Simulation summary

alpha-Ga₂O₃, substitutional Y impurity at the Ga site, charge-neutral by r2SCAN meta-GGA -> on-site force constant of Y (softest direction) 15.3 eV/Å², on-site force constant of Y (intermediate direction) 24.6 eV/Å², on-site force constant of Y (stiffest direction) 24.6 eV/Å²